DFT results

Compound  Space group  System  Method  Ionisation energy [eV]
SnPb3S4 (010)  P2_1/m  8.3 Å film  HSE06 hybrid DFT  5.03